First-principles data

| compound | theory | remark | log10 of the forward rate constant in s⁻¹ at 200 °C | log10 of the forward rate constant in s⁻¹ at 300 °C | log10 of the forward rate constant in s⁻¹ at 400 °C | log10(k_rev/s⁻¹) at 300 °C, per site at unit coverages |
|---|---|---|---|---|---|---|
| elementary step SiCl2F* → SiCl2* + F* on the Ni-terminated (100) surface of δ-Ni2Si (axes b < a < c) | harmonic transition-state theory on r2SCAN+rVV10//rev-vdW-DF2 | the same calculation in rev-vdW-DF2 missed its lab check on barriers | 1.2 | 3.2 | 4.7 | 7.2 |